Computed values

According to CAM-B3LYP, In4AlAs2Sb3 (Cm) (remark: doubtful: it includes the strain energy of another functional's geometry) has an In5As2Sb3–Al5As2Sb3 mixing energy (Cm endmembers as reference) of 10.88 meV/atom.